{"compound": "GaAl₂N₃", "space_group": "No. 36", "system": "neutral Al-on-Ga antisite (Al_{Ga}), 24 atoms per supercell, pure elements as reference", "method": "DFT-LDA", "remark": "doubtful: it includes the strain energy of another functional's geometry", "formation energy E_f [eV]": -1.79}
{"compound": "ordered Mg₀.₁₂₅Zn₀.₈₇₅O", "space_group": "No. 156", "system": "neutral Zn vacancy defect (Vac_{Zn}) (site 4 of 7), 48 atoms per supercell, pure elements as reference", "method": "SevenNet-l3i5 (machine-learned potential)", "formation energy E_f [eV]": 5.04}
{"compound": "chalcopyrite BeSiAs₂", "system": "neutral As vacancy defect (Vac_{As}), 32 atoms per supercell, pure elements as reference", "method": "r²SCAN+D3(BJ)", "remark": "doubtful: it includes the strain energy of another functional's geometry", "formation energy E_f [eV]": 3.46}
{"compound": "SiGeO4", "space_group": "Cmmm", "system": "neutral O vacancy (next to 1 Ge and 2 Si), 24-atom cell, from the pure elements", "method": "SevenNet-0 (machine-learned potential)", "formation energy E_f [eV]": 4.59}
{"compound": "fcc zirconium", "system": "neutral interstitial H (Hᵢ), 27 atoms per supercell, pure elements as reference", "method": "GGA-PBEsol", "formation energy E_f [eV]": -0.76}
{"compound": "ordered SnS₁.₅Se₀.₅", "space_group": "No. 8", "system": "neutral S-on-Se antisite (S_{Se}) (site 2 of 2), 24 atoms per supercell, pure elements as reference", "method": "MACE-MPA-0+D3(BJ) (machine-learned potential)", "formation energy E_f [eV]": -0.24}
{"compound": "TiSiC₂", "space_group": "No. 186", "system": "neutral Si-on-C antisite (Si_{C}) (next to 3 Si and 1 Ti), 32 atoms per supercell, pure elements as reference", "method": "GGA-PBE", "remark": "doubtful: it includes the strain energy of another functional's geometry", "formation energy E_f [eV]": 2.97}
{"compound": "Al2SbBi", "space_group": "P-4m2", "system": "neutral Al-on-Bi antisite, 32-atom cell, from the pure elements", "method": "PBE+D3(BJ)", "remark": "doubtful: it includes the strain energy of another functional's geometry", "formation energy E_f [eV]": 1.50}
{"compound": "NbTi3O8", "space_group": "Pmm2", "system": "neutral O vacancy (site 6 of 6), 24-atom cell, from the pure elements", "method": "DFT-LDA", "remark": "doubtful: it includes the strain energy of another functional's geometry", "formation energy E_f [eV]": 6.07}
{"compound": "MgCdZnTe₃", "space_group": "No. 156", "system": "neutral Te vacancy defect (Vac_{Te}) (next to 4 Mg), 48 atoms per supercell, pure elements as reference", "method": "GGA-PBEsol", "formation energy E_f [eV]": 3.27}
{"compound": "InGaAlAs₃", "space_group": "No. 6", "system": "neutral Al-on-Ga antisite (Al_{Ga}) (site 1 of 2), 24 atoms per supercell, pure elements as reference", "method": "GGA-PBEsol", "formation energy E_f [eV]": -0.26}
{"compound": "W₂Mo₂S₃Se₅", "space_group": "No. 156", "system": "neutral Mo-on-W antisite (Mo_{W}) (site 1 of 2), 36 atoms per supercell, pure elements as reference", "method": "r²SCAN+SOC", "remark": "doubtful: it includes the strain energy of another functional's geometry", "formation energy E_f [eV]": -0.43}
{"compound": "Zn₂InAl₃O₈", "space_group": "No. 1", "system": "neutral O vacancy defect (Vac_{O}) (site 8 of 8), 28 atoms per supercell, pure elements as reference", "method": "BLYP+D3", "remark": "doubtful: it includes the strain energy of another functional's geometry", "formation energy E_f [eV]": 4.46}
{"compound": "WMoS₃Te", "space_group": "No. 156", "system": "neutral Mo-on-W antisite (Mo_{W}), 24 atoms per supercell, pure elements as reference", "method": "PET-OMat-S+D3(BJ) (machine-learned potential)", "formation energy E_f [eV]": -0.19}
{"compound": "SnCdTe₂", "space_group": "No. 166", "system": "neutral Te vacancy defect (Vac_{Te}), 28 atoms per supercell, pure elements as reference", "method": "GGA-PBEsol", "formation energy E_f [eV]": 1.80}
{"compound": "YScSi2O7", "space_group": "C2", "system": "neutral Si interstitial, 33-atom cell, from the pure elements", "method": "WC", "remark": "doubtful: it includes the strain energy of another functional's geometry", "formation energy E_f [eV]": 4.68}